compound & symmetry & case & functional & remark & result \\
\hline
BeCr2F7 & C2/c, #15 & - & r2SCAN+U & - & density 2.41 g/cm^3; E_hull (compound itself excluded from the hull) 56 meV atom⁻¹ \\
HoLuS3 & R32, #155 & - & HSE06 & 4f levels left out & calculated bandgap energy 3.3 eV \\
ScNbS2 & R-3m & no spin & r2SCAN & - & density 4.99 g/cm^3; atomization energy per atom 5.45 eV/atom; density of states at the Fermi level 0.73 per eV per atom \\
NaLi5(CO3)3 & P1, #1 & compare: mixture & PBEsol against the same mixture & - & PBEsol energy relative to the mixture of competing phases 19 meV atom⁻¹ \\
MgSn(BO3)2 & R-3, #148 & - & PBE0 & - & formation energy per atom -2.4 eV/atom \\
PbNiF8 & P-1 & - & PBE & - & calculated bandgap energy 1.2 eV \\
NaMn2CrO6 & P63/m, #176 & - & r2SCAN+rVV10 & - & bulk modulus B_0 75 GPa \\
NaYSiSe4 & P21, #4 & - & r2SCAN+rVV10 & - & magnetic moment 0.0 Bohr magnetons per atom \\